Relaxed structures from a DFT study of interstitial O at the threading edge (a-type) dislocation in GaN (P63mc)

They can include metastable forms and reference structures, such as a clean host or a free molecule. Learned potentials proposed many of the starting structures, and made any amorphous part.

The defect in the dipole's cell (Ga340N340O, charge +2), relaxed in r2SCAN:
681
Lattice="27.1075 0 -0.0001 1.6682 27.6389 -0.0003 0 0 10.3674" pbc="T T T"
Ga 19.528 0.207 0
Ga 16.16 0.26 0.005
Ga 12.744 0.46 0.003
Ga 9.339 0.659 0.001
Ga 19.602 11.145 0.001
Ga 16.542 11.233 0.001
Ga 18.082 13.944 0.005
Ga 21.13 13.904 0.002
Ga 15.092 14.17 0
Ga 19.604 16.613 0.007
Ga 22.582 16.758 0.001
Ga 16.632 16.867 0.004
Ga 25.54 17.046 0.001
Ga 13.677 17.174 0.004
Ga 10.652 17.349 0
Ga 20.995 19.416 0.009
Ga 23.85 19.789 0.012
Ga 15.32 19.903 0.014
Ga 26.881 19.97 0.001
Ga 12.27 20.077 0.006
Ga 9.158 20.166 0
Ga 17.39 22.596 0.042
Ga 24.92 22.614 0.003
Ga 10.871 22.874 0
Ga 19.513 25.112 0.025
Ga 22.986 25.227 0.007
Ga 16.018 25.338 0.01
Ga 26.384 25.36 0.001
Ga 2.642 25.508 -0.001
Ga 12.631 25.522 0.005
Ga 9.298 25.625 0.001
Ga 18.204 19.458 0.074
Ga 21.698 22.54 0.102
N 18.018 8.405 1.946
N 21.154 8.387 1.945
N 14.915 8.518 1.945
N 24.29 8.463 1.943
N 27.391 8.623 1.939
N 11.889 8.726 1.938
N 3.295 8.846 1.926
N 9.058 9.127 1.893
N 6.109 9.222 1.878
N 19.604 11.162 1.94
N 22.671 11.198 1.938
N 16.555 11.256 1.94
N 25.708 11.357 1.936
N 13.56 11.468 1.938
N 1.595 11.583 1.932
N 10.632 11.771 1.923
N 4.534 11.857 1.915
N 7.598 11.935 1.913
N 21.125 13.925 1.933
N 18.098 13.975 1.937
N 24.131 14.083 1.933
N 15.122 14.209 1.94
N 27.109 14.33 1.937
N 12.159 14.474 1.935
N 2.988 14.553 1.929
N 9.128 14.64 1.929
N 6.045 14.664 1.927
N 19.613 16.649 1.925
N 22.577 16.77 1.928
N 16.674 16.928 1.94
N 25.521 17.076 1.943
N 13.706 17.201 1.945
N 1.424 17.273 1.938
N 4.488 17.397 1.936
N 7.584 17.429 1.937
N 10.669 17.366 1.94
O 21.041 19.332 1.881
N 23.83 19.809 1.948
N 26.879 19.982 1.942
N 2.876 20.108 1.943
N 12.28 20.086 1.95
N 6.017 20.175 1.944
N 9.162 20.169 1.946
N 16.169 0.212 1.974
N 19.525 0.164 1.968
N 22.912 0.262 1.962
N 12.757 0.416 1.969
N 26.302 0.404 1.959
N 2.588 0.565 1.961
N 9.347 0.631 1.97
N 5.977 0.691 1.968
N 17.867 2.9 1.961
N 21.184 2.899 1.959
N 14.533 2.996 1.964
N 24.531 2.993 1.956
N 0.798 3.135 1.957
N 11.131 3.201 1.967
N 4.212 3.313 1.963
N 7.672 3.443 1.978
N 19.541 5.62 1.954
N 16.28 5.669 1.956
N 22.805 5.651 1.952
N 12.983 5.806 1.961
N 26.094 5.76 1.952
N 2.316 5.926 1.955
N 9.585 6.077 1.972
N 5.736 6.198 1.966
N 18.298 19.611 1.993
N 15.345 19.917 1.954
N 21.635 22.399 1.99
N 17.425 22.503 2.001
N 24.918 22.583 1.962
N 14.122 22.731 1.956
N 28.206 22.748 1.953
N 4.367 22.862 1.952
N 7.62 22.904 1.954
N 10.867 22.861 1.957
N 19.511 25.036 1.994
N 22.975 25.171 1.97
N 16.039 25.276 1.975
N 26.377 25.322 1.961
N 2.637 25.477 1.958
N 12.64 25.492 1.968
N 5.98 25.592 1.96
N 9.301 25.602 1.964
Ga 19.523 2.026 2.59
Ga 16.184 2.079 2.592
Ga 22.881 2.105 2.589
Ga 26.252 2.24 2.589
Ga 12.791 2.269 2.595
Ga 2.541 2.406 2.591
Ga 9.364 2.493 2.598
Ga 5.96 2.553 2.595
Ga 17.898 4.748 2.59
Ga 21.179 4.745 2.588
Ga 14.6 4.843 2.59
Ga 24.477 4.831 2.587
Ga 0.695 4.968 2.586
Ga 11.23 5.042 2.596
Ga 4.093 5.153 2.59
Ga 7.701 5.306 2.633
Ga 16.426 7.508 2.592
Ga 19.579 7.459 2.591
Ga 22.746 7.49 2.589
Ga 13.317 7.635 2.593
Ga 25.899 7.593 2.588
Ga 1.889 7.742 2.587
Ga 10.291 7.849 2.594
Ga 4.879 7.949 2.585
Ga 18.051 10.233 2.593
Ga 21.148 10.215 2.592
Ga 24.238 10.293 2.59
Ga 14.989 10.352 2.592
Ga 27.283 10.458 2.586
Ga 11.989 10.567 2.587
Ga 3.165 10.679 2.581
Ga 9.073 10.928 2.585
Ga 6.081 11 2.58
Ga 19.599 12.972 2.594
Ga 22.673 13.011 2.591
Ga 16.543 13.074 2.594
Ga 25.697 13.185 2.587
Ga 13.554 13.304 2.589
Ga 1.571 13.419 2.583
Ga 10.596 13.585 2.588
Ga 4.545 13.661 2.584
Ga 7.58 13.73 2.585
Ga 21.13 15.711 2.597
Ga 18.065 15.767 2.598
Ga 24.145 15.892 2.586
Ga 15.096 16.033 2.596
Ga 27.1 16.166 2.587
Ga 12.132 16.299 2.592
Ga 2.993 16.373 2.586
Ga 6.043 16.478 2.587
Ga 9.107 16.455 2.589
Ga 19.61 18.394 2.606
Ga 22.579 18.55 2.582
Ga 16.679 18.728 2.619
Ga 25.442 18.915 2.59
Ga 13.74 19.031 2.6
Ga 1.369 19.101 2.588
Ga 4.466 19.222 2.587
Ga 10.69 19.192 2.593
Ga 7.585 19.254 2.589
Ga 23.315 21.611 2.574
Ga 15.63 21.727 2.612
Ga 26.622 21.801 2.583
Ga 2.768 21.935 2.585
Ga 12.439 21.912 2.595
Ga 6.002 22.005 2.587
Ga 9.224 21.999 2.59
Ga 21.305 24.2 2.585
Ga 17.7 24.366 2.613
Ga 24.731 24.418 2.579
Ga 14.271 24.567 2.599
Ga 28.107 24.578 2.587
Ga 4.335 24.697 2.588
Ga 7.637 24.741 2.59
Ga 10.935 24.699 2.593
Ga 19.514 26.941 2.594
Ga 22.914 27.016 2.587
Ga 16.084 27.136 2.596
Ga 26.314 27.159 2.588
Ga 2.597 27.313 2.589
Ga 12.673 27.343 2.595
Ga 5.972 27.437 2.59
Ga 9.314 27.452 2.593
Ga 7.555 8.428 2.712
Ga 18.666 21.3 2.813
N 22.878 2.128 4.55
N 26.248 2.268 4.549
N 17.901 4.76 4.548
N 21.179 4.759 4.545
N 24.471 4.849 4.543
N 0.684 4.988 4.544
N 16.434 7.506 4.537
N 19.58 7.462 4.537
N 22.742 7.493 4.535
N 13.333 7.625 4.533
N 25.886 7.591 4.531
N 1.863 7.73 4.524
N 10.318 7.824 4.524
N 4.836 7.92 4.511
N 7.543 8.136 4.511
N 18.048 10.229 4.534
N 21.148 10.214 4.533
N 14.983 10.338 4.532
N 24.24 10.287 4.53
N 27.284 10.443 4.527
N 11.978 10.546 4.528
N 3.168 10.661 4.519
N 9.054 10.881 4.505
N 6.09 10.962 4.495
N 19.594 12.972 4.531
N 22.677 13.007 4.528
N 16.529 13.064 4.531
N 25.706 13.171 4.526
N 13.537 13.284 4.53
N 1.582 13.4 4.525
N 4.556 13.641 4.515
N 10.579 13.561 4.521
N 7.576 13.71 4.513
N 21.129 15.714 4.526
N 18.05 15.765 4.528
N 24.153 15.884 4.523
N 15.083 16.015 4.535
N 27.105 16.149 4.53
N 12.122 16.282 4.532
N 3 16.358 4.526
N 9.102 16.442 4.527
N 6.045 16.467 4.525
N 19.6 18.402 4.493
N 22.553 18.558 4.492
N 16.678 18.711 4.537
N 25.425 18.897 4.534
N 13.75 19.021 4.543
N 1.361 19.092 4.535
N 4.464 19.217 4.534
N 7.587 19.249 4.535
N 10.695 19.184 4.538
N 2.757 21.942 4.546
N 6.002 22.012 4.545
N 9.233 22.004 4.548
N 19.523 2.042 4.554
N 16.182 2.098 4.557
N 12.79 2.295 4.559
N 2.539 2.435 4.554
N 9.362 2.514 4.567
N 5.961 2.573 4.565
N 14.606 4.86 4.55
N 11.233 5.067 4.559
N 4.085 5.177 4.553
N 7.69 5.317 4.589
N 23.308 21.59 4.572
N 15.688 21.731 4.569
N 26.601 21.799 4.552
N 12.462 21.915 4.556
N 21.279 24.259 4.56
N 17.696 24.358 4.574
N 24.718 24.436 4.554
N 14.283 24.578 4.565
N 28.097 24.597 4.551
N 4.333 24.715 4.55
N 10.943 24.713 4.556
N 7.641 24.757 4.552
N 19.505 26.953 4.566
N 22.908 27.043 4.557
N 16.083 27.158 4.564
N 26.308 27.185 4.552
N 2.594 27.34 4.552
N 12.674 27.364 4.562
N 5.973 27.46 4.556
N 9.315 27.471 4.559
N 18.856 21.324 4.704
Ga 19.523 0.203 5.186
Ga 16.157 0.257 5.186
Ga 22.92 0.302 5.184
Ga 26.308 0.443 5.182
Ga 12.744 0.458 5.188
Ga 2.591 0.601 5.182
Ga 5.974 0.715 5.183
Ga 9.339 0.659 5.185
Ga 17.867 2.927 5.181
Ga 21.187 2.928 5.179
Ga 14.527 3.029 5.181
Ga 24.535 3.024 5.178
Ga 0.798 3.168 5.177
Ga 11.124 3.237 5.181
Ga 4.211 3.35 5.177
Ga 7.667 3.457 5.181
Ga 19.544 5.632 5.178
Ga 16.283 5.68 5.178
Ga 22.806 5.665 5.176
Ga 12.985 5.818 5.174
Ga 26.091 5.772 5.172
Ga 2.309 5.938 5.165
Ga 9.578 6.097 5.168
Ga 5.743 6.238 5.161
Ga 18.018 8.397 5.182
Ga 21.155 8.382 5.18
Ga 14.916 8.503 5.182
Ga 24.291 8.455 5.178
Ga 27.387 8.607 5.176
Ga 11.89 8.702 5.181
Ga 3.283 8.823 5.172
Ga 9.017 9.068 5.162
Ga 6.128 9.168 5.151
Ga 19.602 11.144 5.185
Ga 16.542 11.233 5.185
Ga 22.678 11.18 5.183
Ga 25.721 11.334 5.179
Ga 13.542 11.44 5.181
Ga 1.605 11.557 5.174
Ga 10.604 11.738 5.174
Ga 4.55 11.828 5.169
Ga 7.591 11.907 5.17
Ga 18.081 13.944 5.191
Ga 21.13 13.898 5.19
Ga 24.152 14.052 5.185
Ga 15.093 14.173 5.186
Ga 27.131 14.3 5.177
Ga 12.131 14.445 5.181
Ga 3.006 14.528 5.176
Ga 6.049 14.646 5.175
Ga 9.113 14.619 5.177
Ga 19.596 16.6 5.204
Ga 22.605 16.721 5.194
Ga 16.637 16.881 5.204
Ga 25.547 17.045 5.183
Ga 13.678 17.173 5.189
Ga 1.441 17.252 5.182
Ga 10.653 17.348 5.184
Ga 4.495 17.383 5.18
Ga 7.579 17.418 5.18
Ga 18.236 19.528 5.199
Ga 23.855 19.778 5.199
Ga 15.321 19.9 5.206
Ga 26.884 19.968 5.187
Ga 2.879 20.104 5.182
Ga 12.27 20.076 5.191
Ga 6.018 20.174 5.182
Ga 9.158 20.166 5.185
Ga 17.385 22.546 5.213
Ga 24.934 22.618 5.192
Ga 14.118 22.746 5.204
Ga 28.207 22.767 5.184
Ga 4.368 22.877 5.182
Ga 7.619 22.917 5.183
Ga 10.865 22.874 5.188
Ga 19.486 25.1 5.199
Ga 22.997 25.228 5.189
Ga 16.019 25.327 5.199
Ga 26.385 25.36 5.184
Ga 2.641 25.508 5.183
Ga 12.629 25.523 5.189
Ga 5.981 25.616 5.182
Ga 9.297 25.626 5.185
Ga 21.042 19.18 5.331
Ga 21.765 22.556 5.254
Ga 19.386 21.37 7.005
N 22.902 0.246 7.146
N 26.298 0.399 7.143
N 2.587 0.563 7.145
N 17.867 2.901 7.145
N 21.184 2.898 7.142
N 14.531 2.999 7.147
N 24.528 2.988 7.14
N 0.796 3.132 7.141
N 4.212 3.312 7.147
N 19.542 5.62 7.138
N 16.28 5.67 7.14
N 22.805 5.652 7.136
N 12.982 5.807 7.145
N 26.093 5.758 7.136
N 2.315 5.925 7.139
N 5.736 6.198 7.149
N 18.018 8.407 7.13
N 21.154 8.389 7.129
N 14.916 8.52 7.129
N 24.29 8.465 7.127
N 27.39 8.624 7.123
N 11.889 8.727 7.122
N 3.295 8.846 7.109
N 9.058 9.127 7.077
N 6.109 9.222 7.062
N 19.605 11.167 7.124
N 22.67 11.203 7.122
N 16.556 11.26 7.125
N 25.706 11.362 7.121
N 13.561 11.471 7.122
N 1.594 11.583 7.115
N 10.633 11.772 7.107
N 4.534 11.857 7.098
N 7.598 11.935 7.097
N 21.124 13.938 7.118
N 18.099 13.985 7.121
N 24.126 14.097 7.121
N 15.125 14.217 7.125
N 27.109 14.329 7.119
N 12.16 14.476 7.119
N 2.988 14.553 7.113
N 9.129 14.641 7.113
N 6.045 14.664 7.111
N 19.61 16.678 7.117
N 22.567 16.812 7.118
N 16.681 16.953 7.135
N 25.522 17.074 7.124
N 13.707 17.207 7.129
N 1.423 17.273 7.122
N 4.487 17.397 7.12
N 7.584 17.43 7.121
N 10.671 17.368 7.124
N 20.982 19.559 7.118
N 18.303 19.669 7.113
N 23.846 19.796 7.126
N 15.351 19.927 7.141
N 26.875 19.979 7.128
N 2.874 20.108 7.127
N 12.287 20.085 7.133
N 6.018 20.175 7.128
N 9.165 20.169 7.13
N 21.293 22.363 7.104
N 24.859 22.577 7.146
N 28.189 22.745 7.138
N 4.363 22.861 7.137
N 7.624 22.903 7.139
N 10.886 22.857 7.145
N 26.364 25.312 7.145
N 2.633 25.473 7.142
N 5.98 25.59 7.144
N 9.305 25.599 7.148
N 16.165 0.222 7.154
N 19.523 0.164 7.152
N 12.76 0.413 7.154
N 9.349 0.629 7.155
N 5.978 0.689 7.152
N 11.132 3.2 7.151
N 7.672 3.441 7.162
N 9.585 6.076 7.155
N 17.598 22.479 7.162
N 14.185 22.715 7.161
N 19.494 25.074 7.169
N 22.939 25.125 7.152
N 16.054 25.264 7.165
N 12.649 25.485 7.153
Ga 19.525 2.027 7.774
Ga 16.181 2.084 7.776
Ga 22.877 2.098 7.773
Ga 26.25 2.237 7.773
Ga 12.792 2.267 7.778
Ga 2.541 2.405 7.775
Ga 9.365 2.491 7.781
Ga 5.96 2.552 7.779
Ga 17.899 4.748 7.773
Ga 21.18 4.745 7.772
Ga 14.599 4.845 7.774
Ga 24.476 4.828 7.77
Ga 0.694 4.967 7.77
Ga 11.23 5.042 7.779
Ga 4.093 5.152 7.774
Ga 7.702 5.305 7.816
Ga 16.426 7.509 7.776
Ga 19.579 7.46 7.774
Ga 22.746 7.49 7.773
Ga 13.317 7.636 7.777
Ga 25.898 7.593 7.771
Ga 1.889 7.742 7.771
Ga 10.291 7.849 7.777
Ga 4.879 7.949 7.768
Ga 18.052 10.236 7.777
Ga 21.148 10.218 7.775
Ga 24.237 10.296 7.773
Ga 14.99 10.354 7.776
Ga 27.281 10.46 7.77
Ga 11.991 10.569 7.771
Ga 3.164 10.678 7.764
Ga 9.073 10.929 7.769
Ga 6.081 11 7.763
Ga 19.599 12.98 7.778
Ga 22.67 13.019 7.776
Ga 16.545 13.081 7.777
Ga 25.692 13.192 7.771
Ga 13.557 13.309 7.772
Ga 1.57 13.418 7.767
Ga 10.597 13.587 7.771
Ga 4.545 13.661 7.768
Ga 7.58 13.731 7.769
Ga 21.126 15.732 7.778
Ga 18.068 15.784 7.783
Ga 24.131 15.915 7.775
Ga 15.104 16.048 7.777
Ga 27.098 16.164 7.771
Ga 12.135 16.302 7.775
Ga 2.992 16.373 7.77
Ga 6.044 16.479 7.77
Ga 9.109 16.456 7.772
Ga 19.596 18.457 7.79
Ga 22.504 18.622 7.782
Ga 16.73 18.787 7.779
Ga 25.44 18.904 7.78
Ga 13.755 19.039 7.782
Ga 1.367 19.102 7.773
Ga 4.466 19.222 7.771
Ga 10.696 19.194 7.776
Ga 7.587 19.255 7.772
Ga 23.292 21.55 7.78
Ga 15.785 21.722 7.773
Ga 26.605 21.792 7.771
Ga 2.762 21.934 7.77
Ga 12.476 21.908 7.775
Ga 6.003 22.005 7.771
Ga 9.234 21.998 7.773
Ga 21.226 24.237 7.774
Ga 17.728 24.324 7.78
Ga 24.716 24.412 7.777
Ga 14.288 24.557 7.779
Ga 28.101 24.575 7.773
Ga 4.333 24.695 7.772
Ga 7.639 24.74 7.774
Ga 10.942 24.695 7.776
Ga 19.502 26.959 7.78
Ga 22.902 27 7.772
Ga 16.089 27.128 7.777
Ga 26.309 27.152 7.773
Ga 2.595 27.31 7.773
Ga 12.677 27.338 7.778
Ga 5.972 27.436 7.774
Ga 9.316 27.45 7.776
Ga 7.555 8.429 7.896
N 19.524 2.045 9.738
N 16.182 2.101 9.741
N 22.879 2.13 9.732
N 12.791 2.296 9.743
N 26.248 2.268 9.732
N 2.539 2.435 9.738
N 5.961 2.573 9.748
N 17.902 4.762 9.731
N 21.18 4.761 9.729
N 24.472 4.85 9.726
N 14.605 4.861 9.734
N 0.684 4.989 9.727
N 11.233 5.067 9.742
N 4.085 5.177 9.737
N 16.434 7.507 9.721
N 19.581 7.463 9.721
N 22.742 7.494 9.719
N 13.333 7.625 9.716
N 25.886 7.592 9.714
N 1.863 7.731 9.707
N 10.317 7.824 9.707
N 4.836 7.92 9.695
N 7.543 8.136 9.694
N 18.048 10.229 9.717
N 21.148 10.214 9.716
N 14.982 10.338 9.716
N 24.239 10.288 9.714
N 27.283 10.445 9.71
N 11.977 10.546 9.711
N 3.167 10.662 9.703
N 9.053 10.881 9.689
N 6.09 10.962 9.679
N 19.595 12.972 9.714
N 22.676 13.009 9.711
N 16.529 13.063 9.714
N 25.702 13.176 9.71
N 13.535 13.282 9.713
N 1.58 13.401 9.709
N 4.556 13.641 9.699
N 10.578 13.561 9.705
N 7.576 13.71 9.697
N 21.128 15.718 9.705
N 18.053 15.762 9.712
N 24.136 15.9 9.709
N 15.076 16.011 9.716
N 27.1 16.15 9.714
N 12.121 16.283 9.715
N 2.998 16.359 9.71
N 9.102 16.442 9.71
N 6.045 16.467 9.708
N 19.576 18.404 9.713
N 22.519 18.59 9.708
N 16.667 18.71 9.717
N 25.42 18.897 9.723
N 13.75 19.024 9.727
N 1.36 19.092 9.719
N 4.464 19.217 9.718
N 7.587 19.25 9.719
N 10.695 19.185 9.722
N 23.305 21.599 9.733
N 26.599 21.801 9.732
N 2.757 21.942 9.729
N 12.478 21.913 9.736
N 6.004 22.012 9.728
N 9.238 22.004 9.731
N 21.284 24.288 9.743
N 24.717 24.44 9.741
N 14.291 24.578 9.748
N 28.097 24.598 9.734
N 4.333 24.715 9.734
N 10.946 24.712 9.74
N 7.642 24.757 9.735
N 22.911 27.047 9.736
N 16.086 27.162 9.745
N 26.309 27.186 9.735
N 2.594 27.34 9.735
N 12.676 27.363 9.745
N 5.974 27.46 9.739
N 9.316 27.471 9.742
N 9.363 2.513 9.75
N 7.691 5.317 9.772
N 15.76 21.729 9.752
N 17.718 24.366 9.763
N 19.504 26.964 9.754
N 18.947 21.277 10.045
N 20.195 21.26 10.071
Ga 2.309 5.938 10.349
Ga 5.743 6.238 10.345
Ga 9.017 9.068 10.346
Ga 6.128 9.168 10.335
Ga 22.92 0.302 10.366
Ga 26.308 0.443 10.365
Ga 2.591 0.601 10.365
Ga 5.975 0.715 10.366
Ga 17.867 2.929 10.365
Ga 21.189 2.929 10.363
Ga 14.527 3.03 10.366
Ga 24.535 3.025 10.361
Ga 0.799 3.168 10.361
Ga 11.124 3.238 10.365
Ga 4.212 3.35 10.361
Ga 7.667 3.456 10.364
Ga 19.545 5.632 10.362
Ga 16.283 5.681 10.361
Ga 22.806 5.665 10.359
Ga 12.985 5.818 10.357
Ga 26.091 5.773 10.355
Ga 9.578 6.097 10.352
Ga 18.019 8.397 10.365
Ga 21.156 8.383 10.364
Ga 14.915 8.503 10.366
Ga 24.291 8.456 10.361
Ga 27.386 8.608 10.359
Ga 11.889 8.702 10.364
Ga 3.283 8.823 10.355
Ga 22.678 11.182 10.366
Ga 25.719 11.338 10.362
Ga 13.541 11.439 10.364
Ga 1.604 11.557 10.358
Ga 10.604 11.738 10.357
Ga 4.549 11.828 10.353
Ga 7.591 11.907 10.353
Ga 24.146 14.064 10.364
Ga 27.129 14.301 10.361
Ga 12.131 14.445 10.364
Ga 3.005 14.528 10.36
Ga 6.048 14.646 10.359
Ga 9.113 14.62 10.361
Ga 1.438 17.252 10.365
Ga 4.494 17.383 10.363
Ga 7.579 17.418 10.364
Ga 2.878 20.105 10.366
Ga 6.017 20.174 10.365
Ga 14.135 22.745 10.363
Ga 28.206 22.767 10.366
Ga 4.368 22.877 10.365
Ga 7.622 22.917 10.366
Ga 5.982 25.616 10.366
